crystal  case  method  remark  transition level above valence band of Ge (0/-2) [eV]
near-interface O interstitial in Al2O3/Ge(001)  0.6 Å into the Ge from interface 2, the lower (001) face of Ge against Al2O3, bonded to 2 Ge at charge 0, bonded to 1 Al + 2 Ge at charge -2  HISS  one site in one model; one charge is only metastable; not converged with the cell's size; the same calculation in HSE06 missed its lab check  1.00